Computed values

Calculations on TaN(10-10) [P-6m2] on an orthorhombic PtF4(100) substrate with r2SCAN+rVV10 (remark: this method failed a lab check: work of separation) yield an ideal work of separation of 1.22 J m-2.

Calculations on P63mc AlN(10-10) on P63mc BeO(10-10) with r2SCAN+rVV10 yield an ideal work of separation of 1.23 J m-2, a minimum distance across the interface d_min of 1.69 Å and an interface dipole Δ of 0.26 eV.

Calculations on cubic YPd3(100) on a cubic GeTe(100) substrate with r2SCAN+rVV10 (remark: this method failed a lab check: work of separation) yield an ideal work of separation of 2.22 J m-2.

Calculations on hexagonal YSi2(11-20) on an orthorhombic Ba2ZnAs2(010) substrate with r2SCAN+rVV10 (remark: this method failed a lab check: work of separation) yield an ideal work of separation of 0.74 J m-2.